DFT results

Al7N3Sb2As2 (space group P1) / r2SCAN / photon energy at which the absorption coefficient reaches 10 μm⁻¹: 1.999 eV / reflectance (589 nm): 35.51 % / 589 nm refractive index: 3.856 / optical extinction coefficient at a wavelength of 589 nm: 0.582 / 193 nm refractive index: 1.766 / optical extinction coefficient at a wavelength of 193 nm: 2.242
Cu2ZnSiS4 (space group Pmn21), +4.5% uniaxial strain along [010] / PBEsol / average electron effective mass: 0.20 m_e
Cs2PtBi2 (space group Cmcm) / LDA / calculated smallest direct gap: 0.435 eV
orthorhombic Sc6IrCo5 (space group Cmmm, no. 65), +1.5% uniaxial strain along [001] / PBEsol+DMFT / largest long-lived d-shell local moment in the paramagnetic state: 0.252 μ_B / largest equal-time local magnetic moment of any d shell: 1.420 μ_B / mass enhancement m*/m: 1.461